HSE06 gives Cu on Ga's site next to a vacancy of As in zinc-blende GaAs (F-43m) (remark: shallow levels aren't counted) a maximum stable charge of 1 e.
HSE06 predicts that the (101) surface of GdVO4 (I41/a) (ending in Gd over O, from the bulk band edges) has an E$_{vac}$ − E$_{VBM}$ of 6.75 eV.